a-InGaZnO (In:Ga:Zn = 3:2:1), O atom (bonded to 2 In and 2 Ga; 2.87 Å from the defect) at an O vacancy holding one H (charge -1; as H on metal; the missing O was bonded to 1 In, 1 Ga and 2 Zn; nearest metals Ga at 1.8 Å, Zn at 1.8 Å, In at 2.4 Å, Zn at 2.4 Å and Ga at 2.6 Å) by HSE06 on r²SCAN geometries (remark: such values missed their lab check; a learned potential made the glass; it may ionize in a larger cell; metals trap two of the electrons, and in HSE06 such forms are almost never as stable as charge +1) -> ¹⁷O C_Q -4.03 MHz
a-InGaZnO (In:Ga:Zn = 1:1:4), O atom (bonded to 1 In and 2 Zn; to 2 In and 2 Zn without the defect; 2.81 Å from the defect) at an O vacancy holding two H (charge +2; as one H on metal and a hydroxyl; the missing O was bonded to 2 In and 2 Zn; nearest metals In at 1.9 Å, Zn at 2.1 Å, Zn at 2.2 Å, Ga at 3.1 Å and In at 3.2 Å) by LAK on r²SCAN geometries (remark: such values missed their lab check; a learned potential made the glass) -> ¹⁷O C_Q 3.52 MHz
amorphous In-Ga-Zn oxide (In:Ga:Zn = 1:4:1), O atom (neighbours Ga at 1.89 Å (which has 4 O), Ga at 1.96 Å (4 O), Ga at 1.98 Å (4 O), Zn at 2.19 Å (4 O); 3.83 Å from the defect) at an O vacancy (charge +2; the missing O was bonded to 3 Ga; nearest metals Ga at 2.4 Å, Ga at 2.8 Å, Ga at 2.9 Å, Ga at 3.2 Å and Ga at 3.3 Å) by r2SCAN (remark: such values missed their lab check; a learned potential made the glass; includes a lasting rearrangement of the glass) -> ¹⁷O C_Q 3.44 MHz, quadrupolar asymmetry 0.34
In-Ga-O in the amorphous phase (In:Ga at. ratio 2:1), O atom (bonded to 2 In and 1 Ga; 3.49 Å from the defect) at an O vacancy (charge 0; the missing O was bonded to 4 In; nearest metals In at 1.8 Å, In at 2.1 Å, In at 2.3 Å, In at 2.7 Å and Ga at 3.7 Å) by HSE06 on r²SCAN geometries (remark: such values missed their lab check; a learned potential made the glass) -> ¹⁷O C_Q 3.61 MHz
In-Zn-O in the amorphous phase (In:Zn at. ratio 5:1), O atom (bonded to 4 In; 3.07 Å from the defect) at an O vacancy (charge 0; the missing O was bonded to 4 In; nearest metals In at 1.9 Å, In at 2.3 Å, In at 2.5 Å, In at 2.7 Å and Zn at 3.1 Å) by LAK on r²SCAN geometries (remark: such values missed their lab check; a learned potential made the glass; it may ionize in a larger cell) -> ¹⁷O C_Q 2.59 MHz
In-Ga-O in the amorphous phase (In:Ga at. ratio 1:5), O atom (bonded to 3 Ga; 3.16 Å from the defect) at an O vacancy with one H 3.2 Å away (charge -1; as H on metal; the missing O was bonded to 3 Ga; the metals nearest to the vacant site are Ga at 1.6 Å, In at 1.8 Å, Ga at 2.1 Å, Ga at 3.1 Å and Ga at 3.4 Å) by r2SCAN (remark: such values missed their lab check; a learned potential made the glass; metals trap two of the electrons, and in HSE06 such forms are almost never as stable as charge +1) -> ¹⁷O C_Q 5.27 MHz, quadrupolar asymmetry 0.23
a-InGaZnO (In:Ga:Zn = 1:1:2), O atom (bonded to 2 In and 2 Zn; 3.22 Å from the defect) at an O vacancy (charge +2; the missing O was bonded to 2 In and 2 Zn; nearest metals Zn at 2.3 Å, In at 2.3 Å, In at 2.3 Å, Zn at 2.8 Å and Zn at 3.2 Å) by r2SCAN (remark: such values missed their lab check; a learned potential made the glass) -> ¹⁷O C_Q 1.80 MHz, quadrupolar asymmetry 0.59
amorphous In-Ga-Zn oxide (In:Ga:Zn = 2:1:1), O atom (bonded to 2 In and 1 Ga; to 3 In and 1 Ga without the defect; 2.42 Å from the defect) at an O vacancy holding two H (charge 0; as two H on metals; the missing O was bonded to 1 In, 2 Ga and 1 Zn; nearest metals Ga at 1.7 Å, Zn at 1.8 Å, In at 2.2 Å, Ga at 3.1 Å and In at 3.7 Å) by HSE06 on r²SCAN geometries (remark: such values missed their lab check; a learned potential made the glass) -> ¹⁷O C_Q 6.31 MHz
a-InGaZnO (In:Ga:Zn = 5:1:3), O atom (bonded to 1 In, 1 Ga and 1 Zn at 1.84 to 2.11 Å), defect-free, melt-quenched sample 5 by HSE06 on r²SCAN geometries (remark: such values missed their lab check; a learned potential made the glass) -> ¹⁷O C_Q 5.65 MHz
amorphous Ga-Zn oxide (Ga:Zn = 1:1), O atom (bonded to 1 Ga and 3 Zn; 3.47 Å from the defect) at an O vacancy holding one H (charge +1; as H on metal; the missing O was bonded to 1 Ga and 3 Zn; nearest metals Zn at 2.0 Å, Zn at 2.0 Å, Ga at 2.1 Å, Zn at 2.1 Å and Ga at 3.2 Å) by LAK on r²SCAN geometries (remark: such values missed their lab check; a learned potential made the glass) -> ¹⁷O C_Q -2.33 MHz
In-Zn-O in the amorphous phase (In:Zn at. ratio 1:2), O atom (bonded to 3 In and 1 Zn; 3.29 Å from the defect) at an O vacancy (charge +2; the missing O was bonded to 1 In and 3 Zn; nearest metals Zn at 2.3 Å, In at 2.4 Å, Zn at 2.8 Å, Zn at 2.9 Å and Zn at 3.0 Å) by HSE06 on r²SCAN geometries (remark: such values missed their lab check; a learned potential made the glass) -> ¹⁷O C_Q -2.86 MHz
Ga-Zn-O in the amorphous phase (Ga:Zn at. ratio 1:2), O atom (bonded to 1 Ga and 2 Zn; 2.01 Å from the defect) at interstitial H (charge +1; as a hydroxyl; nearest metals Ga at 2.4 Å, Zn at 2.5 Å, Zn at 2.6 Å, Zn at 2.8 Å and Ga at 2.9 Å) by r2SCAN (remark: such values missed their lab check; a learned potential made the glass; includes a lasting rearrangement of the glass) -> ¹⁷O C_Q 4.13 MHz, quadrupolar asymmetry 0.46
Ga-Zn-O in the amorphous phase (Ga:Zn at. ratio 5:1), O atom (neighbours Ga at 1.82 Å (which has 4 O), Ga at 1.89 Å (5 O), Zn at 2.02 Å (4 O); 2.53 Å from the defect) at an O vacancy holding one H (charge +1; as H on metal; the missing O was bonded to 2 Ga and 1 Zn; nearest metals Ga at 1.8 Å, Ga at 2.2 Å, Zn at 2.4 Å, Ga at 2.9 Å and Ga at 3.1 Å) by LAK on r²SCAN geometries (remark: such values missed their lab check; a learned potential made the glass) -> ¹⁷O C_Q 4.72 MHz, quadrupolar asymmetry 0.68
a-InGaZnO (In:Ga:Zn = 2:1:3), O atom (bonded to 2 In and 1 Ga; 2.72 Å from the defect) at interstitial H (charge -1; as a hydroxyl; nearest metals In at 2.3 Å, In at 2.5 Å, Zn at 2.5 Å, Zn at 2.6 Å and Zn at 2.7 Å) by LAK on r²SCAN geometries (remark: such values missed their lab check; a learned potential made the glass; metals trap two of the electrons, and in HSE06 such forms are almost never as stable as charge +1) -> ¹⁷O C_Q 4.08 MHz
amorphous Ga-Zn oxide (Ga:Zn = 1:5), O atom (of a hydroxyl; neighbours Ga at 1.90 Å (which has 4 O), Zn at 2.08 Å (4 O), Zn at 2.26 Å (5 O); H at 1.012 Å; 1.01 Å from the defect) at interstitial H (charge +1; as a hydroxyl; nearest metals Ga at 2.4 Å, Zn at 2.4 Å, Zn at 2.5 Å, Ga at 2.6 Å and Zn at 2.7 Å) by r2SCAN (remark: such values missed their lab check; a learned potential made the glass; the sign means little, as η is near 1) -> ¹⁷O C_Q 4.24 MHz, quadrupolar asymmetry 0.89
a-InGaZnO (In:Ga:Zn = 2:3:1), O atom (bonded to 1 In and 2 Ga at 1.84 to 2.10 Å) (the higher in coupling of 2 such), defect-free, melt-quenched sample 4 by HSE06 on r²SCAN geometries (remark: such values missed their lab check; a learned potential made the glass) -> ¹⁷O C_Q 4.79 MHz
a-InGaZnO (In:Ga:Zn = 2:1:2), O atom (bonded to 3 In and 1 Zn; 3.21 Å from the defect) (the lower in coupling of 2 such) at an O vacancy with one H 2.2 Å away (charge -1; as H on metal; the missing O was bonded to 2 In and 1 Zn; the metals nearest to the vacant site are Zn at 1.7 Å, In at 2.0 Å, In at 2.4 Å, Zn at 2.9 Å and Ga at 3.5 Å) by LAK on r²SCAN geometries (remark: such values missed their lab check; a learned potential made the glass; metals trap two of the electrons, and in HSE06 such forms are almost never as stable as charge +1; the sign means little, as η is near 1) -> ¹⁷O C_Q -2.00 MHz
amorphous In-Ga-Zn oxide (In:Ga:Zn = 10:1:1), O atom (bonded to 3 In and 1 Zn at 1.89 to 2.37 Å), defect-free, quenched sample 7 by HSE06 on r²SCAN geometries (remark: such values missed their lab check; a learned potential made the glass) -> ¹⁷O C_Q 2.60 MHz
Ga$_{2}$O$_{3}$ in the amorphous state, O atom (neighbours Ga at 1.83 Å (which has 4 O), Ga at 1.93 Å (5 O), Ga at 1.97 Å (4 O); 3.03 Å from the defect) at an O vacancy (charge 0; the missing O was bonded to 3 Ga; nearest metals Ga at 1.4 Å, Ga at 1.7 Å, Ga at 2.3 Å, Ga at 3.3 Å and Ga at 3.4 Å) by r2SCAN (remark: such values missed their lab check; a learned potential made the glass; includes a lasting rearrangement of the glass) -> ¹⁷O C_Q 5.62 MHz, quadrupolar asymmetry 0.32
low-density a-InGaZnO$_{4}$ (ρ = 5.53 g/cm³), O atom (bonded to 1 Ga and 3 Zn; 3.85 Å from the defect) at two interstitial H from a split H2 (charge 0; as one H on metal and a hydroxyl; the metals nearest to either H are Zn at 1.7 Å, Zn at 1.7 Å, Zn at 2.3 Å, Ga at 2.4 Å and Ga at 2.6 Å) by LAK on r²SCAN geometries (remark: such values missed their lab check; a learned potential made the glass) -> ¹⁷O C_Q 1.93 MHz
amorphous In-Ga-Zn oxide (In:Ga:Zn = 1:3:2), O atom (bonded to 1 In and 2 Zn at 1.92 to 2.05 Å), defect-free, quenched sample 6 by r2SCAN (remark: such values missed their lab check; a learned potential made the glass) -> ¹⁷O C_Q 4.73 MHz, quadrupolar asymmetry 0.12
In-Zn-O in the amorphous phase (In:Zn at. ratio 2:1), O atom (bonded to 1 In and 3 Zn; 3.47 Å from the defect) at interstitial H (charge -1; as a hydroxyl; nearest metals Zn at 2.5 Å, In at 2.5 Å, Zn at 2.5 Å, In at 2.9 Å and Zn at 3.1 Å) by LAK on r²SCAN geometries (remark: such values missed their lab check; a learned potential made the glass; it may ionize in a larger cell; metals trap two of the electrons, and in HSE06 such forms are almost never as stable as charge +1) -> ¹⁷O C_Q -1.70 MHz
amorphous In-Zn oxide (In:Zn = 1:3), O atom (neighbours Zn at 1.91 Å (which has 4 O), Zn at 1.93 Å (4 O), In at 2.15 Å (4 O); 3.33 Å from the defect) at an O vacancy holding one H (charge -1; as H on metal; the missing O was bonded to 3 In and 1 Zn; nearest metals In at 1.6 Å, In at 2.0 Å, Zn at 2.3 Å, In at 2.7 Å and In at 3.6 Å) by HSE06 on r²SCAN geometries (remark: such values missed their lab check; a learned potential made the glass; it may ionize in a larger cell; metals trap two of the electrons, and in HSE06 such forms are almost never as stable as charge +1) -> ¹⁷O C_Q 4.88 MHz, quadrupolar asymmetry 0.69
amorphous In-Zn oxide (In:Zn = 1:1), O atom (bonded to 3 In and 1 Zn; 2.90 Å from the defect) at an O vacancy (charge +2; the missing O was bonded to 2 In and 2 Zn; nearest metals Zn at 2.1 Å, In at 2.3 Å, Zn at 2.5 Å, In at 3.0 Å and In at 3.6 Å) by LAK on r²SCAN geometries (remark: such values missed their lab check; a learned potential made the glass; includes a lasting rearrangement of the glass) -> ¹⁷O C_Q 1.97 MHz